Calculated properties

Compound & Symmetry & Case & Method & Remark & Interatomic distance of the most elongated Mo-C neighbor pair at 17.5% applied shear strain [angstrom] & Interatomic distance of the most elongated Mo-C neighbor pair at 21% applied shear strain [angstrom] & Interatomic distance of the most elongated Mo-C neighbor pair at 24.5% applied shear strain [angstrom] & Interatomic distance of the most elongated Mo-C neighbor pair at 28% applied shear strain [angstrom] \\
\hline
Mo2C & Pbcn & ζ-Fe2N-type structure, axes a < c < b, in shear on (010) along [100], other stresses relaxed & r²SCAN & past the first instability in r2SCAN & 2.278 & 2.327 & 2.359 & 2.361 \\